First-principles data

iron monoaluminide [Imma, No. 74], pressure: 6 GPa; r²SCAN (remark: doubtful: the cells may differ in a second way, such as a distortion that only some of them made, so their differences needn't come from the stated change); longest distance from Fe to its first shell of neighbours: 3.084 Å; change in volume: -3.299 %
AlInCaCl4F2 [C2, No. 5]; r²SCAN; volume: 25 Å³/atom